{"compound": "SnSe(010) (Cmcm) on a hexagonal InN(11-20) substrate", "method": "r²SCAN+rVV10 with HSE06 band edges", "valence-band edge of SnSe above that of InN [eV]": 1.19, "conduction-band edge of SnSe above that of InN [eV]": 1.00}
{"compound": "cubic CuBr(100) on a tetragonal InGaP2(001) [zincblende (100)] substrate, fit 4", "method": "DFT-HSE06", "remark": "not checked against measurements", "valence-band edge of CuBr above that of InGaP2 [eV]": 0.52, "conduction-band edge of CuBr above that of InGaP2 [eV]": 0.91}
{"compound": "orthorhombic Ta3N5(110) on a cubic MgAl2O4(111) substrate", "method": "r²SCAN+rVV10 with HSE06 band edges", "valence-band edge of Ta3N5 above that of MgAl2O4 [eV]": 2.17, "conduction-band edge of Ta3N5 above that of MgAl2O4 [eV]": -2.86}
{"compound": "Cmcm SnSe(010) on F-43m CdS(100)", "method": "r²SCAN+rVV10 with HSE06 band edges", "valence-band edge of SnSe above that of CdS [eV]": 1.33, "conduction-band edge of SnSe above that of CdS [eV]": -0.29}
{"compound": "R3m BaTiO3(11-20) on Pm-3m BaSnO3(110)", "method": "r²SCAN+rVV10 with HSE06 band edges", "valence-band edge of BaTiO3 above that of BaSnO3 [eV]": 0.19, "conduction-band edge of BaTiO3 above that of BaSnO3 [eV]": 1.27}
{"compound": "trigonal Te(10-10) on a cubic NbRuSb(110) substrate", "method": "r²SCAN+rVV10 with HSE06 band edges", "valence-band edge of Te above that of NbRuSb [eV]": 0.66, "conduction-band edge of Te above that of NbRuSb [eV]": 0.08}
{"compound": "P21/m HfS3(001) on Pmc21 AlInN2(010) [wurtzite (10-10)]", "method": "r²SCAN+rVV10 with HSE06 band edges", "valence-band edge of HfS3 above that of AlInN2 [eV]": -0.57, "conduction-band edge of HfS3 above that of AlInN2 [eV]": -1.14}
{"compound": "Fm-3m LiH(100) on F-43m CdS(110)", "method": "r²SCAN+rVV10 with HSE06 band edges", "valence-band edge of LiH above that of CdS [eV]": 0.00, "conduction-band edge of LiH above that of CdS [eV]": 1.86}
{"compound": "rhombohedral MoS2(0001) on a rhombohedral NaInS2(10-14) substrate", "method": "r²SCAN+rVV10 with HSE06 band edges", "valence-band edge of MoS2 above that of NaInS2 [eV]": 0.37, "conduction-band edge of MoS2 above that of NaInS2 [eV]": -1.02}
{"compound": "cubic CuBr(110) on a tetragonal InGaAs2(112) [zincblende (110)] substrate", "method": "DFT-HSE06", "remark": "not checked against measurements", "valence-band edge of CuBr above that of InGaAs2 [eV]": -0.45, "conduction-band edge of CuBr above that of InGaAs2 [eV]": 1.14}
{"compound": "cubic BaO(100) on a tetragonal BaSrTi2O6(110) [perovskite (100)] substrate", "method": "r²SCAN+rVV10 with HSE06 band edges", "valence-band edge of BaO above that of BaSrTi2O6 [eV]": 0.13, "conduction-band edge of BaO above that of BaSrTi2O6 [eV]": 0.05}
{"compound": "rock-salt MgO(100) on a tetragonal HgCdTe2(001) [zincblende (100)] substrate", "method": "r²SCAN+rVV10 with HSE06 band edges", "valence-band edge of MgO above that of HgCdTe2 [eV]": -1.23, "conduction-band edge of MgO above that of HgCdTe2 [eV]": 5.03}
{"compound": "cubic Si(110) on a cubic GaP(110) substrate", "method": "r²SCAN+rVV10", "valence-band edge of Si above that of GaP [eV]": 0.35, "lab value": "the interface of Si with GaP: valence band offset = 0.8 eV (in size, (110) face, amorphous or crystalline Si on GaP(110), photoemission)"}
{"compound": "tetragonal InGaAs2(001) [zincblende (100)] on a cubic InP(100) substrate, fit 2", "method": "DFT-HSE06", "remark": "not checked against measurements", "valence-band edge of InGaAs2 above that of InP [eV]": 0.46, "conduction-band edge of InGaAs2 above that of InP [eV]": -0.34}
{"compound": "R-3m CuInO2(01-12) on Fm-3m ScN(100)", "method": "r²SCAN+rVV10 with HSE06 band edges", "valence-band edge of CuInO2 above that of ScN [eV]": -0.59, "conduction-band edge of CuInO2 above that of ScN [eV]": 0.17}
{"compound": "cubic AlP(110) on a cubic AlAs(110) substrate", "method": "r²SCAN+rVV10 with dielectric-dependent hybrid r²SCAN band edges", "valence-band edge of AlP above that of AlAs [eV]": -0.72}